WC predicts that kotulskite (palladium monotelluride) has an electronic DOS in a window of about ±0.2 eV centered on the Fermi energy of 0.498 states/eV per atom.
DFT (LDA) gives the (11-20) surface of PtKS6I (P312) (film thickness 9.2 Å) (remark: doubtful: the average over energy may be far from the value at the Fermi level itself, and can even change the other way) an electronic DOS in a window of about ±0.2 eV centered on the Fermi energy of 0.446 states/eV per atom.
DFT-PBE predicts that the (11-20) surface of MoSi3C4 (P3m1) (film thickness 7.8 Å) has an electronic DOS in a window of about ±0.2 eV centered on the Fermi energy of 0.272 states/eV per atom.
optB88-vdW predicts that HfSeTe (P3m1) has an electronic DOS in a window of about ±0.2 eV centered on the Fermi energy of 0.209 states/eV per atom and an avg. Fermi velocity vF of 4.103 10⁵ m/s.
DFT-PBE gives L12 NiFe3 (Pm-3m) an electronic DOS in a window of about ±0.2 eV centered on the Fermi energy of 1.354 states/eV per atom, a spin polarization near the Fermi level of 1.03 % and a maximum atom-resolved spin moment of 2.094 Bohr magnetons.
DFT-PBE predicts that MoTiC (P3m1) has an electronic DOS in a window of about ±0.2 eV centered on the Fermi energy of 0.625 states/eV per atom, an avg. Fermi velocity vF of 1.983 10⁵ m/s, an elastic tensor component C11 of 396.2 GPa, an elastic tensor component C12 of 148.5 GPa, an elastic tensor component C13 of 113.4 GPa and an elastic tensor component C33 of 394.9 GPa.
DFT-PBE gives the (100) surface of RuNiSi4 (C2/m) (6.2 Å film) an electronic DOS in a window of about ±0.2 eV centered on the Fermi energy of 0.450 states/eV per atom.
DFT (r2SCAN) gives the (11-20) surface of Sn2CuAuPd (P3m1) (film thickness 8.9 Å) an electronic DOS in a window of about ±0.2 eV centered on the Fermi energy of 0.443 states/eV per atom.
DFT-PBE gives VTaC2 (P4/mmm) an electronic DOS in a window of about ±0.2 eV centered on the Fermi energy of 0.515 states/eV per atom and an avg. Fermi velocity vF of 5.110 10⁵ m/s.
DFT (r2SCAN) gives the (001) surface of Ag2Li (P2/m) (film thickness 13.5 Å) an electronic DOS in a window of about ±0.2 eV centered on the Fermi energy of 0.293 states/eV per atom.
DFT-PBEsol gives the (110) surface of NbTiC2 (P4/mmm) (film thickness 11.0 Å) an electronic DOS in a window of about ±0.2 eV centered on the Fermi energy of 0.345 states/eV per atom.
DFT (LDA) gives the (010) surface of W3Ge2Si4 (C2/m) (film thickness 6.8 Å) an electronic DOS in a window of about ±0.2 eV centered on the Fermi energy of 0.706 states/eV per atom.
DFT (LDA) predicts that the (100) surface of Pd2CaAs2 (I4/mmm) (film thickness 8.6 Å) (remark: doubtful) has an electronic DOS in a window of about ±0.2 eV centered on the Fermi energy of 0.455 states/eV per atom.
DFT-PBEsol predicts that the (100) surface of Co2W2CSe (Pmn21) (film thickness 5.7 Å) has an electronic DOS in a window of about ±0.2 eV centered on the Fermi energy of 0.947 states/eV per atom.
DFT (r2SCAN) predicts that the (010) surface of PtRu2 (Immm) (film thickness 7.6 Å) has an electronic DOS in a window of about ±0.2 eV centered on the Fermi energy of 1.358 states/eV per atom.
DFT (LDA) gives TiHfCSi (Pmc21) an electronic DOS in a window of about ±0.2 eV centered on the Fermi energy of 0.328 states/eV per atom.
DFT-PBE predicts that the (11-20) surface of NiCoSi4 (R-3m) (film thickness 5.7 Å) (remark: doubtful) has an electronic DOS in a window of about ±0.2 eV centered on the Fermi energy of 0.584 states/eV per atom.
DFT-PBE predicts that the (110) surface of dimagnesium plumbide (Mg2Pb) (Fm-3m) (film thickness 9.8 Å) (remark: doubtful) has an electronic DOS in a window of about ±0.2 eV centered on the Fermi energy of 0.037 states/eV per atom.
DFT (LDA) gives an ultrathin sheet of CrCoS2Br2 (Pmm2) (layer number N = 1) (remark: doubtful) an electronic DOS in a window of about ±0.2 eV centered on the Fermi energy of 0.306 states/eV per atom and a spin polarization near the Fermi level of 18.25 %.
DFT-PBEsol gives the (010) surface of WMo (Imma) (4.4 Å film) (remark: doubtful) an electronic DOS in a window of about ±0.2 eV centered on the Fermi energy of 0.980 states/eV per atom.
DFT-PBE gives a slab model of the (110) surface of AlSc2Mg (roughly 7 Å in thickness, outermost Mg sites occupied by Ag) an electronic DOS in a window of about ±0.2 eV centered on the Fermi energy of 0.942 states/eV per atom.
DFT-PBEsol predicts that the (100) surface of MgCuS2 (C2/m) (film thickness 6.7 Å) has an electronic DOS in a window of about ±0.2 eV centered on the Fermi energy of 0.519 states/eV per atom.
DFT-PBEsol gives a slab model of the (101) surface of AgTh2 (slab thickness of about 9 Å) an electronic DOS in a window of about ±0.2 eV centered on the Fermi energy of 1.359 states/eV per atom.
DFT-PBEsol gives MoW2N3 (Cm) an electronic DOS in a window of about ±0.2 eV centered on the Fermi energy of 0.522 states/eV per atom.